Calculated properties

With r2SCAN with HSE06 band edges, we obtain for a carbon-on-arsenic substitution in AlGa₇As₈ [F4̄3m, cubic] (ordered-alloy host, Wyckoff position 16e, coordinated by 1 Al and 3 Ga (mean bond length 2.45 Å)) (remark: this method missed its lab check) a highest stable charge of 0.00 e and a lowest stable charge of -1 e.
With DD-RSH-CAM, we obtain for interstitial F in Mg3CdTe4 [P-43m] (an ordered alloy) (remark: a lower state may be missing; a charge may not be stable; the guest may have taken a host atom's site; a further charge may be stable; this method missed its lab check) a highest stable charge of 3 e.
With DD-RSH-CAM, we obtain for a carbon-on-aluminum substitution in Al₃InAs₄ [P4̄3m, cubic] (ordered alloy) (remark: this method missed its lab check) a highest stable charge of 1 e.
With DD-RSH-CAM, we obtain for an interstitial palladium atom in rhombohedral bismuth selenide (remark: a lower state may be missing; a further charge may be stable; a charge may not be stable; this method missed its lab check) a highest stable charge of 2 e.
With DFT-HSE06, we obtain for a lithium-on-hafnium substitution in hafnium oxide [P4₂/nmc, tetragonal] (remark: a further charge may be stable) a highest stable charge of 2 e and a lowest stable charge of -3 e.
Calculations on a cerium-on-lithium substitution in ferroelectric lithium tantalate [R3c, rhombohedral] with DFT-HSE06 (remark: a further charge may be stable; not checked against measurements) yield a highest stable charge of 3 e and a lowest stable charge of 0.00 e.
With r2SCAN with HSE06 band edges, we obtain for a bromine-on-nitrogen substitution in Al₇GaN₈ [Cm, monoclinic] (ordered alloy, 4b site with 3 Al and 1 Ga nearest neighbors at an average distance of 1.90 Å) (remark: a lower state may be missing) a highest stable charge of 2 e and a lowest stable charge of 0.00 e.
With r2SCAN with HSE06 band edges, we obtain for a niobium-on-aluminum substitution in Al₇ScN₈ [Cm, monoclinic] (atomically ordered alloy, substitution at the 2a Wyckoff site, 4 neighbouring N atoms, average site–N distance 1.91 Å) a highest stable charge of 2 e.
Calculations on a tellurium-on-arsenic substitution in AlIn₃As₄ [P4̄3m, cubic] (ordered alloy) with DFT-HSE06 (remark: this method missed its lab check) yield a highest stable charge of 1 e and a lowest stable charge of 0.00 e.
With DD-RSH-CAM, we obtain for an iridium-on-gallium substitution in α-gallium oxide [R3̄c, rhombohedral] (remark: a charge may not be stable; the carriers may be the host's own) a highest stable charge of 4 e.
With DD-RSH-CAM, we obtain for an interstitial hydrogen atom in Ge₄Se₃S [P1̄, triclinic] (ordered alloy) (remark: a lower state may be missing; this method missed its lab check) a highest stable charge of 1 e and a lowest stable charge of -1 e.
With DFT-HSE06, we obtain for a zirconium-on-magnesium substitution in ZnMgSe₂ [P4̄m2, tetragonal] (ordered alloy) a highest stable charge of 2 e and a lowest stable charge of 0.00 e.
With DD-RSH-CAM, we obtain for an interstitial lithium atom in gallium antimonide (remark: a lower state may be missing; this method missed its lab check) a highest stable charge of 1 e and a lowest stable charge of 0.00 e.
Calculations on an interstitial oxygen atom in BiSbTe₃ [P2/m, monoclinic] (ordered alloy) with r2SCAN+rVV10 with HSE06 band edges (remark: a lower state may be missing; a further charge may be stable; this method missed its lab check) yield a highest stable charge of 0.00 e and a lowest stable charge of -2 e.
With DD-RSH-CAM, we obtain for a tin-on-tellurium substitution in tellurobismuthite (bismuth telluride) (Wyckoff position 6c, coordinated by 3 Bi and 2 Te at 3.36 Å on average) (remark: a further charge may be stable; a charge may not be stable; this method missed its lab check) a highest stable charge of 0.00 e.
With DFT-HSE06, we obtain for an adatom of B on free-standing monolayer 2H-MoTe2 a highest stable charge of 1 e and a lowest stable charge of -1 e.